According to RPBE//rev-vdW-DF2, the reaction SiClCH3* → CH3* + SiCl* on Si-terminated tetragonal MoSi2(112) has a reaction barrier measured from the adsorbed reactant of 1.33 eV. At the optB88-vdW//rev-vdW-DF2 level, the reaction AlH3F* → AlH3* + F* on W(110) (remark: the same calculation in rev-vdW-DF2 missed its lab check) shows a reaction barrier measured from the adsorbed reactant of 1.07 eV. At the rev-vdW-DF2 level, the dissociation of adsorbed CH3CHCH into adsorbed CH3CCH and H on Co(0001) (remark: this method missed its lab check) shows a reaction barrier measured from the adsorbed reactant of 0.19 eV. According to optB88-vdW//rev-vdW-DF2, the dissociation of adsorbed CH3CH2OH into adsorbed CH3CHOH and H on Rh(111) (remark: the same calculation in rev-vdW-DF2 missed its lab check) has a reaction barrier measured from the adsorbed reactant of 0.77 eV and a transition-state energy relative to the gas-phase reactant of -0.04 eV.